Simulation summary

[r²SCAN] IrPd2NiGe2 (#115), (001) surface, thickness t = 6.4 Å: DOS near EF (about ±0.2 eV) = 0.591 states/eV per atom
[r²SCAN] Zr2SiGe (#31): DOS near EF (about ±0.2 eV) = 0.219 states/eV per atom
[WC] RhCoAl2 (#123): DOS near EF (about ±0.2 eV) = 0.356 states/eV per atom, average electron speed at the Fermi level = 3.618 10⁵ m/s, DOS spin polarization near EF = 25.63 %, maximum site-projected spin moment = 0.278 Bohr magnetons
[GGA-PBEsol] Al (Fm-3m), (110) surface, 11.4 Å film: DOS near EF (about ±0.2 eV) = 0.463 states/eV per atom
[GGA-PBEsol] S-phase MgCuAl2, (001) surface, thickness t = 3.5 Å: DOS near EF (about ±0.2 eV) = 0.769 states/eV per atom
[LDA] TiGeSi (F222): DOS near EF (about ±0.2 eV) = 0.370 states/eV per atom
[GGA-PBE] HfTiGe2Si2 (#5), (100) surface, thickness t = 8.7 Å (remark: doubtful): DOS near EF (about ±0.2 eV) = 0.466 states/eV per atom
[GGA-PBE] TiCoNiSi2 (#119), (100) surface, thickness t = 5.4 Å: DOS near EF (about ±0.2 eV) = 1.171 states/eV per atom
[GGA-PBE] TaNbO2S2 (#8): DOS near EF (about ±0.2 eV) = 0.431 states/eV per atom
[LDA] VS2 (vanadium disulfide) (#164), 2D form, 3 ML: DOS near EF (about ±0.2 eV) = 0.680 states/eV per atom
[PW91] PdNiSi2, (010)-oriented film, thickness t ≈ 12 Å (ordered-cell indices), Pt substitution at the outermost Pd sites: DOS near EF (about ±0.2 eV) = 0.478 states/eV per atom
[rSCAN] NbSTe (#160), 2D form, 2 ML (remark: doubtful: the k-mesh, or the interpolation on it, may be too coarse): DOS near EF (about ±0.2 eV) = 1.048 states/eV per atom